DFT results

- triclinic LiCu4B10C10N10I5 (space group P1, #1), gap: HSE06, wavelength: 589, thickness: 500: r2SCAN with spin-orbit coupling, by independent particles and with the shift to HSE06's gap, at long wavelengths long-wavelength refractive index (IPA + SOC) 2.62, zero-frequency IPA birefringence including spin–orbit interaction 1.228